[BLYP] β-Sr2SiO4 in P21/c, Rb substituting for Sr (8-fold site), 1 in 8 (remark: doubtful: it includes the strain energy of another functional's geometry): substitution energy = 4.85 eV
[LDA] (11-20)-oriented rhombohedral ordered PbS0.2Te0.8 surface in R-3m, 9.0 Å film (remark: doubtful: it includes the strain energy of another functional's geometry): surface energy = 0.38 J/m²
[r2SCAN] Ru2PtNiAl4 in P4/mmm, (110) surface, 4.3 Å film: work function = 4.92 eV
[r2SCAN] (10-10)-oriented rhombohedral MgSc2Hf surface in R-3m, 4.6 Å film: work function = 3.53 eV